Simulation summary

Task: estimate the PBE result for NbMoCo6 (#187) (uniaxial ε_[11-20] = -3.6%, ε⊥ = 0).
Answer: spin polarisation in the vicinity of the Fermi level 11.69 %, strain energy per atom 22.66 meV atom⁻¹ and uniaxial stress σ (positive in tension) -17.48 GPa

Q: What does r2SCAN give for LaYV2O6 (#123) (remark: not the ground state; doubtful)?
A: The spin polarisation in the vicinity of the Fermi level is 99.50 % and the highest spin magnetic moment among all atomic sites is 1.350 Bohr magnetons.

Q: What does LDA give for Mn6GaAgN2 (Fm-3m)?
A: The spin polarisation in the vicinity of the Fermi level is 14.76 %.

Q: What does PW91 give for Hf2Ru2VN5 (#139) (keeping the Hf2Ti2VN5 lattice)?
A: The spin polarisation in the vicinity of the Fermi level is 34.48 % and the highest spin magnetic moment among all atomic sites is 0.920 Bohr magnetons.

Q: What does PBE give for a nanosheet of CoSb2Te4 (remark: doubtful)?
A: The spin polarisation in the vicinity of the Fermi level is 68.19 %.

Q: What does revPBE give for Ba3RuTi2O9 (P4/mmm)?
A: The spin polarisation in the vicinity of the Fermi level is 5.06 %.

Q: What does PBEsol give for CoPdMn (#164) (remark: not the ground state)?
A: The spin polarisation in the vicinity of the Fermi level is 7.14 %.

Task: estimate the PBEsol result for CoCd5O6 (P3m1).
Answer: spin polarisation in the vicinity of the Fermi level -83.27 % and highest spin magnetic moment among all atomic sites 2.584 Bohr magnetons

Task: estimate the PBEsol result for Cu2CdSnO4 (#164) (ε_biax = +0.5% in the (10-10) plane).
Answer: spin polarisation in the vicinity of the Fermi level -35.39 %, highest spin magnetic moment among all atomic sites 0.177 Bohr magnetons, strain energy per atom 0.372 meV atom⁻¹ and mean in-plane stress σ∥ (positive = tensile) 0.965 GPa

Q: What does PBE give for HfMoTi2O8 (#3) (remark: doubtful: the average over energy may be far from the value at the Fermi level itself, and can even change the other way)?
A: The spin polarisation in the vicinity of the Fermi level is 69.11 %.

Task: estimate the PBEsol result for Cs2AgTiF6 (Fm-3m).
Answer: spin polarisation in the vicinity of the Fermi level 99.57 % and highest spin magnetic moment among all atomic sites 0.885 Bohr magnetons

Q: What does PBEsol give for DyBi2O4F (#123)?
A: The spin polarisation in the vicinity of the Fermi level is -98.80 % and the highest spin magnetic moment among all atomic sites is 4.924 Bohr magnetons.

Task: estimate the PBE result for a nanosheet of TiZrBi2Br2.
Answer: spin polarisation in the vicinity of the Fermi level 12.55 % and highest spin magnetic moment among all atomic sites 0.320 Bohr magnetons

Q: What does PBEsol give for CrSb (#194) (keeping the CrAs lattice)?
A: The spin polarisation in the vicinity of the Fermi level is 4.76 % and the highest spin magnetic moment among all atomic sites is 1.901 Bohr magnetons.
Experimentally, unstrained CrSb (hexagonal, P63/mmc) has an ordered moment of 2.7 μB (for Cr, neutron diffraction).

Q: What does PBE give for Fe4C (#215) (keeping the Fe4N lattice)?
A: The spin polarisation in the vicinity of the Fermi level is -61.94 % and the highest spin magnetic moment among all atomic sites is 2.135 Bohr magnetons.

Q: What does WC give for TaWCrN3 (#156) (remark: doubtful: the result may owe much to the strain of another method's geometry)?
A: The spin polarisation in the vicinity of the Fermi level is 81.72 % and the highest spin magnetic moment among all atomic sites is 1.725 Bohr magnetons.

Q: What does RPBE give for Pb2HfRuO6 (#99) (remark: doubtful)?
A: The spin polarisation in the vicinity of the Fermi level is -44.17 %.

Task: estimate the LDA result for Co (#225) (remark: doubtful).
Answer: spin polarisation in the vicinity of the Fermi level -49.83 %

Task: estimate the PBEsol result for a sheet of VSnSe4 (+2% uniaxial strain along a shortest lattice vector) (remark: doubtful).
Answer: spin polarisation in the vicinity of the Fermi level 49.10 % and highest spin magnetic moment among all atomic sites 0.804 Bohr magnetons

Task: estimate the LDA result for La2Fe3AuSi4 (P-4m2) (remark: not the ground state).
Answer: spin polarisation in the vicinity of the Fermi level 17.92 %

Q: What does PBEsol give for Ba2ZrRuO6 (#225) (under 1.5 GPa) (remark: doubtful: the average over energy may be far from the value at the Fermi level itself, and can even change the other way)?
A: The spin polarisation in the vicinity of the Fermi level is -86.71 %.

Task: estimate the PBEsol result for Cu2ZnSnO4 (#164) (+2.25% biaxial (0001) strain at constant perpendicular cell length).
Answer: spin polarisation in the vicinity of the Fermi level -45.34 %, highest spin magnetic moment among all atomic sites 0.174 Bohr magnetons, strain energy per atom 7.652 meV atom⁻¹ and mean in-plane stress σ∥ (positive = tensile) 4.239 GPa

Task: estimate the r2SCAN result for magnetite (Fe3O4) (Fd-3m) (+1.6% biaxial strain in the (001) plane) (remark: doubtful: the average over energy may be far from the value at the Fermi level itself, and can even change the other way).
Answer: spin polarisation in the vicinity of the Fermi level -75.92 %

Task: estimate the PBEsol result for Sr2TiRuO6 (#123) (ε_biax = -0.75% in the (001) plane) (remark: doubtful).
Answer: spin polarisation in the vicinity of the Fermi level 20.49 % and highest spin magnetic moment among all atomic sites 0.370 Bohr magnetons